Simulation summary

Crystal, Case, Functional, Remark, Result
amorphous ternary oxide containing gallium and zinc in a mole ratio of 1 to 1, "O atom (bonded to 2 Ga and 1 Zn at 1.82 to 2.02 Å), non-defective cell, melt-quench realization 7", LAK on r²SCAN geometries, such values missed their lab check; a learned potential made the glass, oxygen-17 quadrupolar coupling C_Q 4.54 MHz
"thermal ALD of tungsten films on W(110) from W(CO)6, with O3 as the second reactant", "doses: 10 Pa for 2 s then 100 Pa for 10 s, with 5 s purges", a mean-field microkinetic model on optB88-vdW//rev-vdW-DF2 (worse than guessing on published processes), "this model missed its lab check; the growth of metal is probably false, as such processes give oxides; the model has no sink for the precursor's carbon, so any that stays limits growth; saturation is unsure, as dense layers rebuild the surface; self-limited growth, with solid W17O47 favoured", net growth per cycle (GPC) of W at 100 °C 0.31 atoms/nm²; net growth per cycle (GPC) of W at 200 °C 2.9 atoms/nm²; net growth per cycle (GPC) of W at 400 °C 3.8 atoms/nm²
surface dissociation step H2(ad) → 2 H(ad) on iridium(211) with a pre-existing oxygen coverage of 9.1 atoms per nm², surface cell area 1.09 nm², rev-vdW-DF2, this method missed its lab check on clean surfaces' barriers; the layer rearranges into a lower form than its reference; the layer has a lower arrangement that the search missed; the search may have missed a lower arrangement of the layer; the saddle is mainly another motion than the bond's breaking, activation barrier for the back reaction starting from separately adsorbed products 0.85 eV
polar Pca2₁ phase of ZrO2 with 3.12 cat.% Y and H on 1.56% of anion sites, "zero external stress, single Zr31YO63H SQS cell, concerted ferroelectric switching via tetragonal geometry", GGA-PBEsol, not checked against measurements, "energy barrier for polarization reversal 39.1 meV per formula unit; ΔE between final and initial polarization states, E_final − E_initial, with dopants kept on their original sites 6.2 meV per formula unit; Psp (half the switching charge along c) 52.2 μC/cm²"
C-type yttria, "Al_Y-F_O pair, charge +1, C1 symmetry, local vibrational mode: the only one, mainly a stretch of O-Al", r²SCAN, "its lab check passed, but had no case like this; may lie within the host's longitudinal optical band", vibrational frequency in the harmonic approximation 654 1/cm; harmonic wavenumber after ¹⁶O → ¹⁸O isotopic substitution of one oxygen atom 1.82 Å from the defect's aluminum 642 1/cm
gas-phase reaction Ga(C2H5)(OH)2 + H2O → Ga(OH)3 + C2H6, -, ωB97X-D3(BJ), -, "first reactant's reacting Ga–C bond length 1.95 Å; BO_Mayer(Ga–C) of the reacting bond in reactant 1 1.04; Hirshfeld atomic charge on gallium in reactant 1 0.60 e; reacting H-O bond distance in reactant 2 0.96 Å; H-O Mayer BO (reacting bond, reactant 2) 1.00"
HCl-assisted H2O2 oxidation of the Si-Si bond of the Si model cluster SiH(SiH3)(OH)-SiH3 in aqueous solution, "3 extra explicit H2O, preassociated etchant at 1 mol/L, multistep oxidation", PBE0-D3(BJ)/SMD//B3LYP-D4, this method missed its lab check, largest free energy barrier at 25 °C measured from the reactants or any preceding minimum 97.3 kJ mol⁻¹; base-10 logarithm of the per-bond Eyring rate in s⁻¹ at 25 °C and a pre-associated etchant concentration of 1 mol L⁻¹ -4.2
"Ru(0001), with a quarter layer of O in hcp hollows (2×2)", "band of the antisymmetric C-H stretch of CH3 bonded to Al (2 modes per cell) at the reacting site after the step AlMe3 → AlMe2* + Me*, 1.0 nm² cell", r²SCAN+rVV10, not checked against measurements; the product may have lower forms, infrared intensity per cell for polarization perpendicular to the surface 2.9 km/mol